compound & space group & case & experiment & functional & remark & calculated band-gap energy [eV] \\
\hline
LiZr2(AsO4)3 & R-3c & - & - & r²SCAN+rVV10 & - & 4.61 \\
pyrite-type PtP$_2$ & Pa$\bar{3}$, no. 205 & - & - & HSE06 & - & 1.69 \\
Cl1 Ho1 O3 Te1 & Pnma, no. 62 & - & - & HSE06 & 4f levels left out & 5.16 \\
Bi1 Cu8 Ga7 O16 & C2/m, no. 12 & - & - & r²SCANh & - & 2.44 \\
C1 Mo1 V1 & P3m1, no. 156 & no spin & C1 Mo1 V1 (hexagonal): band gap 0 eV (a metal, no gap) & r2SCAN & - & 0.00 \\
Ge4 Y2 Zr3 & Pnma, no. 62 & - & - & r²SCAN+rVV10 & - & 0.00 \\
P1 Se1 Y2 & I4$_1$/amd, no. 141 & - & - & r2SCAN & - & 0.00 \\
kesterite Ag2ZnGeS4 & - & - & Ag2ZnGeS4 (tetragonal, I-42m): band gap 2.5 eV & HSE06 & - & 2.16 \\
TlAsO2 & Cc & - & - & HSE06 & - & 3.17 \\
Ba1 C2 O6 Zn1 & R3, no. 146 & - & - & HSE06 & - & 5.67 \\
Cu3 Ta1 Te4 & I$\bar{4}$2m, no. 121 & - & - & HSE06 & - & 0.63 \\
Ga1 O6 V2 & Cm, no. 8 & - & - & r²SCAN+U & - & 0.60 \\
double perovskite NaLaMgWO$_6$ & C2/m, no. 12 & - & - & HSE06 & - & 4.68 \\
SiC$_6$As$_2$H$_{18}$Cl$_4$ & P2$_1$/c, no. 14 & - & - & HSE06 & - & 5.17 \\
Ag1 Hf1 Rb1 Te3 & P2$_1$/m, no. 11 & - & - & HSE06 & - & 0.74 \\
α-Mn$_2$SiO$_4$ & - & - & - & HSE06 & - & 3.78 \\